Simulation summary

(1 0 0)-oriented Au2Cu8Si surface (C2/m), slab thickness = 12.7 Å | PBEsol | N(E) within ~0.2 eV of EF 0.279 states/eV per atom
(1 1 0)-oriented In2PSb surface (Amm2), slab thickness = 9.1 Å | HSE06 | calculated band-gap energy 0.00 eV
AuF2 (Cmce) | BEEF-vdW (remark: doubtful: it relaxed to a cell whose proportions differ from the given one's by over 8%) | N(E) within ~0.4 eV of EF 0.437 states/eV per atom
MnO (R-3m), Fe_Mn, biaxial ε∥ = -3.6% on (0001), doping level 1/14 | PBEsol | calculated max. energy gap near EF 0.399 eV | calculated energy gap between occupied and unoccupied states 0.000 eV [experiment: undoped MnO (manganosite, Fm-3m): band gap 3.6 eV]
Ca8PdAu5 (I-4), neutral N interstitial, 28-atom cell, from the pure elements | MS-B86bl (remark: doubtful: it includes the strain energy of another functional's geometry) | defect formation energy 0.00 eV
CrMnAl2 (P4mm) | r²SCAN | volume per atom 12.4 Å³ per atom
(11-20)-oriented Hf3O surface (P6_322), slab thickness = 13.8 Å | HISS | N(E) within ~0.2 eV of EF 0.452 states/eV per atom
Rb4KF5 (I4/mmm) | GAM | me* 0.49 m_0
Mg3AuAg2 (P-3m1) | MS-B86bl | N(E) within ~0.4 eV of EF 0.262 states/eV per atom
SrTa2O6 (C2/m) | r²SCAN | Voigt–Reuss–Hill shear modulus 52.01 GPa | Hill Young's modulus EH 133.4 GPa | ν_VRH 0.282 | speed of sound (longitudinal, polycrystalline) 5.018 km s⁻¹ | isotropic aggregate VS 2.764 km s⁻¹ | elastic Debye temperature θD 373.7 K
stannite Cu2HgSiTe4 (I-42m), Pt_Si, 1 out of 5 | optB88-vdW | calculated energy gap between occupied and unoccupied states 0.000 eV
Ni2AuIn2 (P3m1), Cd_Au (6-fold site), 1 out of 6 | r²SCAN | lattice constant a 4.323 Å | c-axis length 10.52 Å | average distance from the dopant site to its 6 nearest neighbors 2.640 Å | change in average atomic volume 0.523 %
(1 0 0)-oriented Au5Ag4 surface (I4/mmm), slab thickness = 8.6 Å | r2SCAN+D4 | surface energy γ 1.39 J m-2
SrPb3Zr4Se12 (Pm) | r²SCAN (remark: doubtful: the cell and its end members may not have kept one structure) | SrZrSe3–PbZrSe3 mixing energy (Pnma endmembers as reference) 13.49 meV/atom
(11-20)-oriented LaZnPS surface (R-3m), slab thickness = 8.6 Å | r²SCAN | conduction band minimum below the vacuum level 2.61 eV
In3Ga3PAs5 (R3) | HSE06 | threshold energy for strong absorption (10 per micrometer) 2.446 eV | power reflection coefficient at 589 nm 30.95 % | RI at 589 nm 3.490 | extinction coefficient at 589 nm 0.239 | RI at 193 nm 1.697 | extinction coefficient at 193 nm 2.795
Sc8Bi3AsTe4 (R-3m) | r2SCAN+SOC | N(E) within ~0.4 eV of EF 0.534 states/eV per atom
(1 1 0)-oriented PbSn2S2Se surface (Cmc2_1), slab thickness = 11.3 Å | HISS (remark: doubtful: the cell's symmetry or starting geometry may have kept it from a lower structure) | conduction band minimum below the vacuum level 3.22 eV
RbLuPo2 (R-3m) | HSE06 | Voigt–Reuss–Hill shear modulus 16.05 GPa | Hill Young's modulus EH 39.98 GPa | stiffness matrix element C11 50.33 GPa | stiffness matrix element C12 13.92 GPa | stiffness matrix element C13 15.48 GPa | stiffness matrix element C33 45.43 GPa
In3GaN4 (R-3m), v_N⁰ (next to 3 Ga and 3 In), 32-atom host supercell | r²SCAN | calculated energy gap between occupied and unoccupied states 0.000 eV
(1 0 0)-oriented InGaAl2O6 surface (C2/c), slab thickness = 8.0 Å | LDA | conduction band minimum below the vacuum level 5.52 eV
Ta2VO6 (C2/m) | AK13 | largest local magnetic moment (spin contribution) 2.770 μ_B
(11-20)-oriented Nb4W2Mo3 surface (P-3m1), slab thickness = 6.8 Å | HSE06 (remark: doubtful: it includes the strain energy of another functional's geometry) | surface energy γ 3.14 J m-2
(10-10)-oriented Sc4AgCu2Ga surface (R-3m), slab thickness = 6.7 Å | PBEsol | surface energy γ 1.54 J m-2